{"compound": "CoRu", "space_group": "P4/mmm", "method": "r2SCAN+rVV10", "remark": "doubtful", "net moment [μB per atom]": 0.71}
{"compound": "W3MoSe8", "space_group": "Pmm2", "system": "neutral antisite Mo on the W sublattice (site 1 of 3), 24-atom cell", "method": "GFN1-xTB (tight binding)", "computed widest gap near the Fermi level [eV]": 1.207, "computed gap between filled and empty levels [eV]": 1.207}
{"compound": "Be9Mg2Ga", "space_group": "P-62m", "method": "PET-OMAD-S (machine-learned potential)", "bulk modulus [GPa]": 88}
{"compound": "NaAlSi", "space_group": "Cmme", "system": "As substituting for Si, under -1% of biaxial strain in the (110) plane, 1 in 8", "method": "PET-OMat-S (machine-learned potential)", "substitution energy [eV]": -0.89}
{"compound": "CdHgSe2", "space_group": "P3m1", "system": "(11-20) surface, 4.3 Å film", "method": "GGA-PBE", "electron affinity [eV]": 3.46}
{"compound": "Pb5Se3Te2", "space_group": "C2/m", "system": "(110) surface plane, 8.3 Å film", "method": "rSCAN", "ionization potential [eV]": 4.88}
{"compound": "GaAlN2", "space_group": "Pmn2_1", "system": "(100) surface plane, 9.4 Å film", "method": "GLLB-SC", "computed smallest direct gap [eV]": 4.586}
{"compound": "FeGa2S4", "space_group": "P-3m1", "system": "2D slab, 1 layer", "method": "LDA", "density of states within about 0.2 eV of the Fermi level [states/eV per atom]": 0.667, "spin polarisation near the Fermi level [%]": -47.51, "largest spin moment on one atom [μB]": 3.067}
{"compound": "L10 PdAu", "space_group": "P4/mmm", "method": "GGA-PBEsol", "bulk modulus [GPa]": 188}
{"compound": "NbAsP", "space_group": "C2/m", "system": "(100) surface plane, 15.8 Å film", "method": "GGA-PBEsol", "density of states within about 0.2 eV of the Fermi level [states/eV per atom]": 0.314}
{"compound": "ScCu2GaO4", "space_group": "P-3m1", "system": "(11-20) surface plane, 7.7 Å film", "method": "LDA", "electron affinity [eV]": 3.85}
{"compound": "CaMgF4", "space_group": "Cmmm", "system": "(010) surface plane, 7.1 Å film", "method": "HSE06@PBE", "electron affinity [eV]": 2.20}